First-principles data

Q: What does r2SCAN give for an O atom (bonded to 1 In, 1 Ga and 2 Zn; 3.02 Å from the defect) at an O vacancy (charge 0; the missing O was bonded to 1 Ga and 3 Zn; nearest metals Zn at 1.7 Å, Ga at 1.8 Å, Zn at 2.2 Å, Zn at 3.3 Å and Zn at 3.5 Å) in low-density amorphous InGaZnO4 (5.53 g/cm³) (remark: not checked against measurements; a learned potential made the glass; with the core hole its sign may differ)?
A: The initial-state O 1s binding-energy shift (relative to its element's mean in the defect-free film) is 0.62 eV and the initial-state O 1s binding-energy shift (relative to the same atom without the defect) is -0.14 eV.